formula & symmetry & system & method & remark & isotropic ¹³⁹La hyperfine coupling a [MHz] & axial ¹³⁹La hyperfine coupling b (A∥ = a + 2b) [MHz] \\
\hline
hexagonal La₂O₃ & P3̄m1 & chromium on the lanthanum site, charge -1, spin 2, about C1 symmetry, nucleus: La with 7 O at 2.34 to 2.77 Å, 4.03 Å from the atom with the most spin & DD-PBE0 on HSE06 geometries & hardly checked against measurements for such a metal; the isotropic part lacks core polarization & 1.60 & 0.27 \\